First-principles data

Y$_4$RuCu$_3$ in #123
functional: BEEF-vdW
remark: doubtful: it includes the strain energy of another functional's geometry
enthalpy of formation: -0.31 eV/atom

TiCoNiCu, (110) film, about 8 Å thick, with Al for the outermost Cu
functional: DFT-PBEsol
average DOS within approximately ±0.2 eV of the Fermi level: 0.496 states/eV per atom

Sc3SiC in Pm-3m
functional: DFT-r2SCAN
average DOS within approximately ±0.4 eV of the Fermi level: 0.417 states/eV per atom

Ti$_2$Ru$_3$RhAl$_2$ in #25, $\mathrm{V_{Rh}}$[0], 32-atom simulation cell
functional: DFT-r2SCAN
average DOS within approximately ±0.4 eV of the Fermi level: 0.334 states/eV per atom

AcHO$_2$ in #4, (100) surface, thickness t = 12.7 Å
functional: HISS
computed E$_g$^dir: 5.170 eV

LiSrMgSiN$_3$ in #12
functional: PET-MAD-S 1.6 (machine-learned potential)
isotropic shear modulus μ (Hill approximation): 75.61 GPa
Young's modulus E in the Hill approximation: 183.1 GPa
maximum zone-centre vibrational frequency of the computational cell: 904.5 1/cm
polycrystalline Poisson's ratio ν (Hill average): 0.211
isotropic aggregate V$_P$: 7.535 km/s
S-wave velocity of the polycrystalline material: 4.562 km/s

ZnInAl$_{10}$ in #12
functional: MACE-MPA-0 (machine-learned potential)
enthalpy of formation: 0.07 eV/atom

HgTl in Pm-3m, (110) surface, 10.6 Å film
functional: optB86b-vdW
remark: doubtful
average DOS within approximately ±0.2 eV of the Fermi level: 0.510 states/eV per atom

Sr$_2$ZrO$_4$ in #55, $\mathrm{S_{O}}$ (5-fold site), substitution level 1/16
functional: DFT-HSE06
cell parameter a: 6.059 Å
b-axis length: 10.64 Å
c-axis lattice parameter: 3.393 Å
mean nearest-neighbor distance d$_{NN}$ of the dopant site: 2.518 Å
ΔV$_{atom}$/V$_{atom}$: 4.744 %

LaRhNiSnSb in #129, (100) surface, thickness t = 6.6 Å
functional: PBEsol+DMFT
largest paramagnetic-state d-shell local moment at long times: 0.127 Bohr magnetons
max. d-shell μ$_{inst}$: 1.183 Bohr magnetons
quasiparticle mass renormalisation: 1.187

Zr2PdAl in P4/mmm, Ta substituting for Zr, 1 in 16
functional: v2-sregTM
average DOS within approximately ±0.4 eV of the Fermi level: 0.743 states/eV per atom

Mg$_3$La$_3$AuIn$_2$ in #189, (10-10) surface, thickness t = 19.9 Å
functional: DFT-r2SCAN
mean NN distance: 3.043 Å
geometric slab thickness excluding atomic radii: 18.78 Å
minimum interatomic distance: 2.931 Å

Nb$_2$CSe$_2$ in #164, sheet, 2 ML
functional: rVV10
cleavage energy E$_{cl}$: 0.51 J/m2

Ru2Rh3Pt4 in C2/m, (100) surface, 10.9 Å film
functional: DFT-PBEsol
average DOS within approximately ±0.2 eV of the Fermi level: 1.472 states/eV per atom

Ge$_3$S$_2$Se in #11, $\mathrm{Te_{S}}$ (site 2 of 2), substitution level 1/8
functional: r2SCAN+rVV10
substitution energy E$_{sub}$: 0.82 eV

La$_4$GePTe$_2$ in #10, $\mathrm{Te_{Ge}}$[0], 32-atom simulation cell
functional: DFT (LDA)
average DOS within approximately ±0.4 eV of the Fermi level: 0.362 states/eV per atom

Ta$_6$Mo, (10-11) film, ~8 Å thick ({653} of the parent cubic lattice), outermost Ta replaced by V
functional: DFT-r2SCAN
average DOS within approximately ±0.2 eV of the Fermi level: 0.916 states/eV per atom
spin polarization around the Fermi energy: 1.77 %
maximum site-projected spin moment: 2.336 Bohr magnetons

Nb$_5$WMn$_4$ in #123
functional: SevenNet-0 (machine-learned potential)
cell volume per atom: 14.8 Å^3/atom

In$_3$Ga$_3$STe$_5$ in #8, sheet, 2 ML
functional: r2SCAN+D3(BJ)
electron effective mass: 0.31 m0

La3Ga2Ge4, (001) film, about 8 Å thick (on the ordered crystal's own axes), with Sn for the outermost Ga
functional: HISS+SOC
average DOS within approximately ±0.2 eV of the Fermi level: 0.281 states/eV per atom

Rb$_4$Hg$_2$O in #12
functional: DFT-PBEsol
average DOS within approximately ±0.2 eV of the Fermi level: 0.356 states/eV per atom
isotropic shear modulus μ (Hill approximation): 4.39 GPa
Young's modulus E in the Hill approximation: 11.48 GPa
polycrystalline Poisson's ratio ν (Hill average): 0.308
isotropic aggregate V$_P$: 1.817 km/s
S-wave velocity of the polycrystalline material: 0.958 km/s

Mo5Al3 in I4/mcm
functional: optB88-vdW
remark: doubtful: it includes the strain energy of another functional's geometry
enthalpy of formation: -0.11 eV/atom

Ta3AsP2 in P-6m2, (11-20) surface, 8.3 Å film
functional: r2SCAN+SOC
average DOS within approximately ±0.2 eV of the Fermi level: 0.356 states/eV per atom

CaLaAgSi3 in Fmmm, Ge substituting for Si (site 1 of 2), 1 in 12
functional: optB88-vdW
remark: doubtful: it includes the strain energy of another functional's geometry
substitution energy E$_{sub}$: 0.04 eV

BaBi2As in C2/m
functional: GAM
remark: doubtful: it includes the strain energy of another functional's geometry
enthalpy of mixing ΔH$_{mix}$ from the C2/m end members BaAs$_3$ and BaBi$_3$: 71.90 meV atom⁻¹

Co5Al6 in Immm
functional: DFT-r2SCAN
average DOS within approximately ±0.4 eV of the Fermi level: 0.397 states/eV per atom

Ge2HfTiO6 in R3m, (11-20) surface, 8.4 Å film
functional: DFT-HSE06
mean NN distance: 1.818 Å
geometric slab thickness excluding atomic radii: 11.18 Å
minimum interatomic distance: 1.723 Å

Ca$_2$MgPt$_4$Al$_3$ in #115, $\mathrm{V_{Pt}}$[0] (site 3 of 3), 40-atom simulation cell
functional: DFT-r2SCAN
average displacement of first-nearest-neighbor atoms away from the defect site: 0.018 Å
maximum change in position of a host atom: 0.225 Å

PbSnSSe in #8
functional: DFT-PBEsol
remark: doubtful
electron effective mass: 0.19 m0

Sc7GaN8 in C2/m
functional: DFT-HSE06
computed widest DOS gap near the Fermi level E$_F$: 1.242 eV
computed highest occupied to lowest unoccupied eigenvalue gap: 1.242 eV

Sc$_8$Te in #189, (10-10) surface, thickness t = 14.5 Å
functional: DFT-PBEsol
surface formation energy: 1.40 J/m2

Sr2FeGa3 in P63/mmc, Al substituting for Fe, 1 in 6
functional: DFT-r2SCAN
remark: not the ground state; doubtful
substitution energy E$_{sub}$: -0.76 eV